DFT results

HfZrO4 (Pc), La on Zr's site next to N on O's site, polar orthorhombic phase, Hf and Zr in alternate (001) planes, charge 0, on the O site with 2 Zr at 2.04 to 2.16 Å and 1 Hf at 2.13 Å; DFT-r2SCAN (remark: such values missed their lab check); mean initial-state O 1s binding energy shift of 2 atoms at 3.1 Å from the defect centre, relative to the pristine crystal: -0.18 eV; initial-state O 1s BE shift vs. pristine bulk (one atom at 3.4 Å from the defect center, lower-valued of 2 distinct environments there): -0.37 eV; initial-state O 1s core-level binding energy shift relative to the pristine crystal for an atom 3.4 Å from the defect center (higher value of 2 inequivalent site types at that distance): -0.23 eV; O 1s initial-state CLS (binding-energy scale, perfect-crystal reference) of one atom at a distance of 3.7 Å from the defect centre: -0.19 eV; O 1s initial-state CLS (binding-energy scale, perfect-crystal reference) of one atom at a distance of 4.5 Å from the defect centre: 0.28 eV